orthorhombic NiRuZnAl (space group Pmmm) by r²SCAN => states at the Fermi level per eV per atom of its element (Ni 3d) 0.38, states at the Fermi level per eV per atom of its element (Ru 4d) 0.94, states at the Fermi level per eV per atom of its element (Zn 3d) 0.044, states at the Fermi level per eV per atom of its element (Al 3p) 0.14
monoclinic Fr2PuO2Cl4 (space group C2/m) by r²SCAN+U => energy above hull 0.0 meV/atom, density 5.09 g/cm³
LaFe (space group R-3m) by r²SCAN+rVV10 => states at the Fermi level 0.89 per eV per atom
C10H8Br2Cl2CuN2 (space group P21/c) by r²SCAN+rVV10 => energy above hull 289 meV/atom, cohesive energy 4.70 eV/atom, density 2.33 g/cm³
TaRuBe (space group P-62m) by r²SCAN => mean Bader charge (Ta) 1.12 e, mean Bader charge (Ru) -2.28 e, mean Bader charge (Be) 1.15 e
tetragonal Fe2Si (space group P4/mmm) by r²SCAN => wavelength (dip in reflectance) 490 nm, reflectance (dip in reflectance) 49 %
tetragonal ordered Ba2In0.5Ga0.5 (space group P4/mmm) by r²SCAN+rVV10 => volume 44.9 Å³ per atom
cubic Ni3AuC (space group Pm-3m) by r²SCAN => wavelength (dip in reflectance) 740 nm, reflectance (dip in reflectance) 53 %
Lu2CoB6 (space group Pbam) by r²SCAN => states at the Fermi level per eV per atom of its element (Lu 5d) 0.27, states at the Fermi level per eV per atom of its element (Lu 4f) 0.007, states at the Fermi level per eV per atom of its element (Co 3d) 0.54, states at the Fermi level per eV per atom of its element (B 2p) 0.11
monoclinic Cs3Ce2AcSe6 (space group C2/m) by r²SCAN+rVV10 shifted to the HSE06 gap => onset of direct absorption at 1 per μm 3.24 eV, calculated onset above band gap 0.23 eV, onset of direct absorption at 10 per μm 4.98 eV, direct absorption at 589 nm 0.00 per μm, efficiency of an ideal solar cell 0.5 μm thick by direct absorption 1.3 %
cubic La4Pd12Zn (space group Im-3m) by r²SCAN => reflectance (450 nm) 47 %, reflectance (550 nm) 48 %, reflectance (633 nm) 46 %, reflectance (650 nm) 45 %
Gd2Bi2O7 (space group Fd-3m) by r²SCAN => field gradient Vzz (Gd) -12.2 ×10²¹ V/m², field gradient's asymmetry (Gd) 0.00, quadrupole coupling size (Gd) 376 MHz, highest NQR line (Gd) 188 MHz, field gradient Vzz (Bi) 22.8 ×10²¹ V/m², field gradient's asymmetry (Bi) 0.00
Hf2Be17 (space group P63/mmc) by r²SCAN => mean interband ε2 from 800 to 2500 nm 30
monoclinic BaAlNbO5 (space group C2/c) by r²SCAN => gap slope with pressure 25.9 meV/GPa, calculated gap slope with log volume -3.29 eV, calculated least direct gap slope with log volume -3.15 eV, hydrostatic bulk modulus 127 GPa
tetragonal Cs2PbCdO4 (space group I-4) by r²SCAN => hole mass (in the ab plane) 3.3 m_e, hole mass (along c) 1.5 m_e
tetragonal Sc5Si2Bi (space group I4/mcm) by r²SCAN => mean Bader basin volume (Sc) 14.1 Å³, mean Bader basin volume (Si) 29.1 Å³, mean Bader basin volume (Bi) 41.2 Å³